Computed values

alpha-cristobalite SiO₂ (101) surface carrying 4.9 × 10¹⁴ single silanols/cm², band of the wag of CH2 bonded to C and N (mixed with the umbrella of CH3 bonded to C; 4 modes per cell) at the reacting site after the step O-H* + Hf(NEt2)4 → O-Hf(NEt2)3* + HNEt2, 1.6 nm² cell by r2SCAN+rVV10 (remark: the product may have lower forms) -> share of the assigned vibration in the band 55 %